{"formula": "TaVSi", "sg": "P4/nmm", "case": "(100) surface, 5.3 Å film", "xc": "r2SCAN", "surface energy σ [J m⁻²]": 2.9}